Task: estimate the DFT-PBE result for Nb5 Ni6 V2 (#166).
Answer: largest spin moment on one atom 0.000 μB

Q: What does PBE+U give for B3 Mg1 O7 V1 (#67)?
A: The largest spin moment on one atom is 1.910 μB.

Task: estimate the hybrid DFT (HSE06) result for Ba2 Fe1 Nb1 O6 (#225).
Answer: largest spin moment on one atom 4.226 μB

Task: estimate the DFT-PBE result for Mn6Ni16As7 (Fm-3m).
Answer: largest spin moment on one atom 3.670 μB

Task: estimate the PBE+U result for Ni3 O5 Si1 (#129).
Answer: largest spin moment on one atom 1.790 μB

Task: estimate the hybrid DFT (HSE06) result for Cd2 Mn1 Se1 Te2 (#44) ((001) biaxial strain, ε$_∥$ = -3%, ε$_⊥$ = 0).
Answer: largest spin moment on one atom 4.435 μB

Q: What does DFT (r2SCAN) give for Cu2CrMnO4 (C2/c)?
A: The largest spin moment on one atom is 4.360 μB.

Q: What does DFT-PBEsol give for CeAgCuGe2 (I-4m2) (-1% biaxial strain in the (001) plane)?
A: The largest spin moment on one atom is 0.718 μB.